Computed values

## a-InGaZnO₄ (low density, 4.75 g/cc), O atom (neighbours Ga at 1.83 Å (which has 4 O), Zn at 1.90 Å (4 O), Ga at 1.96 Å (3 O); 2.8 Å from the defect) at interstitial H (charge -1; as H on metal; nearest metals Ga at 1.5 Å, Ga at 3.6 Å, Ga at 3.6 Å and Zn at 3.9 Å)
r²SCAN results
remark: not checked against measurements; a learned potential made the glass; usually not the lowest form at this charge; without the cell's charged background, about 0.2 eV higher per unit of positive charge; with the core hole its sign may differ
initial-state O 1s binding-energy shift (relative to its element's mean in the defect-free film): 0.57 eV
initial-state O 1s binding-energy shift (relative to the same atom without the defect): -0.68 eV

## gas-phase reaction ZnH(OtBu) → Zn(OtBu) + H
r2SCAN-D4//PBE0-D3(BJ) results
bond dissociation enthalpy at 298 K: 331.1 kJ/mol

## near-interfacial V_O in an amorphous HfO₂/In₃GaZn₂O₈ bilayer, both layers amorphous, 5.5 Å into the amorphous In3GaZn2O8 from interface 2, at a site bonded to 1 Ga + 1 In + 1 Zn, Fermi level at the VBM of amorphous In3GaZn2O8, against O2 molecules
r²SCAN results
remark: one site in one model; not checked against measurements
formation energy (charge +1): 2.18 eV
formation energy (charge 0): 3.60 eV

## AlN(10-10) surface with each top-layer Al capped by one NH₂ and each top-layer N by one H, band of the twist of CH2 bonded to C and N (3 modes per cell) at the reacting site after the step N-H* + Hf(NEtMe)4 → N-Hf(NEtMe)3* + HNEtMe, 0.9 nm² cell
PBEsol results
remark: not checked against measurements; the product may have lower forms; rough, from few k-points
infrared intensity (per cell, summed over both in-plane directions): 43 km/mol

## interstitial H in amorphous In-Zn oxide (In:Zn = 2:1), 168-atom sample no. 3
r2SCAN + transition-state theory results
remark: a learned potential made the glass; the activation energy is too high, to judge by measurements
log10 of the defect's diffusivity in cm²/s (charge +1, at 100 °C): -22.8
log10 of the defect's diffusivity in cm²/s (charge +1, at 200 °C): -18.5
log10 of the defect's diffusivity in cm²/s (charge +1, at 300 °C): -15.6
log10 of the defect's diffusivity in cm²/s (charge +1, at 400 °C): -13.5

## cleavage of the Ga–O bond in the Ga(OH)₂(H₂O)–OIn(OH)₂(H₂O) cluster (a model of In, Ga, Zn or Sn oxide, e.g. IGZO or ITO) by aqueous H₃PO₄, 3 further explicit waters, etchant at 1 mol/L, a path on which the metal first binds the new group
LC-ωPBE-D3(BJ)/SMD//B3LYP-D4 results
remark: this method missed its lab check; the change with temperature is unreliable; the metal has fewer neighbors than in many solids, so may react far more easily than its film; the metal may hold too few waters; ωB97M-V's barriers on metals are below measured ones; forms with a further bridge, which can be much lower, were left out
log10 of the Eyring rate per bond in s⁻¹ (80 °C, 1 mol/L of etchant): 5.4
log10 of the Eyring rate per bond in s⁻¹ (160 °C, 1 mol/L of etchant): 6.7

## isolated neutral P–Ga atom pair, lowest electronic state found, head-on collision, by centre-of-mass energy
scalar-relativistic ωB97M-V results
remark: not checked against measurements
distance of closest approach (at 1 eV): 1.709 Å
distance of closest approach (at 3 eV): 1.600 Å
distance of closest approach (at 10 eV): 1.413 Å
distance of closest approach (at 30 eV): 1.183 Å
distance of closest approach (at 100 eV): 0.908 Å
distance of closest approach (at 300 eV): 0.694 Å

## Pd segregant at the Σ3 (112)[1-10] STGB in bcc Mo, most stable site, one solute atom per 0.73 nm²
r²SCAN results
shortest Pd-Mo distance from the solute: 2.69 Å
Bader charge of the Pd solute: -0.89 e
Voronoi volume of the Pd solute: 16.1 Å³

## electron-induced loss of a singly charged bromine cation from gas-phase MoBr₂(CO) leaving neutral MoBr(CO) and 2 free electrons
r2SCAN-D4//ωB97X-D3(BJ) results
remark: not checked against measurements
thermochemical threshold energy at 0 K: 14.87 eV

## Ge (Fd-3m) with As on 1.85% of the Ge sites (8.1×10²⁰ cm⁻³), periodic array of neutral dopants, at the undoped r2SCAN lattice
r²SCAN results
remark: rough, as the carriers share unlike valleys
mean linear lattice strain if the cell were freed: 0.208 %
linear lattice strain per dopant density: 2.57 Å³

## 4H-silicon carbide [P6₃mc], vacancy–oxygen defect pair (V_C–O_C), 4H polytype, charge -1, spin 1/2, on the hexagonal site of C and the quasi-cubic site of C, about Cs symmetry, nucleus: Si with 3 C at 1.89 to 1.94 Å and 1 Si at 2.30 Å, 2.3 Å from the atom with the most spin
r2SCAN on HSE06 geometries results
net spin on the atom (in its Voronoi cell): 0.010 electrons

## reaction NH3* → NH2* + H* on Ru(0001) precovered with 0.6 cymene per nm², 1.59 nm² cell, cymene: p-cymene
optB88-vdW//rev-vdW-DF2 results
remark: the same calculation in rev-vdW-DF2 missed its lab check on clean surfaces' barriers
activation barrier from the adsorbed reactant: 1.30 eV
reverse activation barrier from the separately adsorbed products: 1.46 eV

## β-silicon nitride [P6₃/m], vacancy–titanium defect pair (V_N–Ti_Si), charge 0, spin 1/2, on the N site with 3 Si at a mean 1.73 Å, about Cs symmetry, nucleus: Si with 4 N at 1.71 to 1.74 Å, 3.17 Å from the atom with the most spin, mean of 2 alike
PBEsol on HSE06 geometries results
net spin on the atom (in its Voronoi cell): 0.002 electrons

## a-HfO₂ between two Ti₃AlC(001) contacts, Ti atom (bonded to 1 O at 1.99 Å, 1 C at 2.08 Å, 3 Al at 2.97 to 3.18 Å and 2 Hf at 2.99 to 3.16 Å; in the electrode's outer plane) in a stack
r2SCAN ΔSCF results
remark: atoms' shifts narrowly missed their lab check; one small model of the interface; the stack's own moments are left out
core-level Ti 2p3/2 binding energy (from the Fermi level, calibrated to one measured line): 454.42 eV
core-level Ti 2p binding-energy shift (relative to the mean line inside the electrode): 0.19 eV

## gas-phase reaction ZnCpCl → ZnCl + Cp
a collision-limit estimate on r2SCAN-D4//PBE0-D3(BJ) results
remark: not checked against measurements
log10 of an upper bound on the high-pressure rate constant in s⁻¹ (200 °C): -9.9
log10 of an upper bound on the high-pressure rate constant in s⁻¹ (300 °C): -4.8
log10 of an upper bound on the high-pressure rate constant in s⁻¹ (400 °C): -1.2

## amorphous In-Ga-Zn oxide (In:Ga:Zn = 1:3:2), Ga atom (neighbours O at 1.81, 1.84 and 1.88 Å; nearest metal Zn at 2.93 Å; 1.62 Å from the defect) with the most spin in its sphere at an O vacancy (charge +1; the missing O was bonded to 1 In, 1 Ga and 2 Zn; nearest metals Ga at 1.6 Å, Zn at 1.8 Å, In at 2.6 Å, Zn at 2.8 Å and Ga at 3.4 Å)
r²SCAN results
remark: a learned potential made the glass; this form is never the stable one in HSE06
net s spin on the atom (in its PAW sphere): 0.108 electrons
net p spin on the atom (in its PAW sphere): 0.114 electrons
net d spin on the atom (in its PAW sphere): 0.004 electrons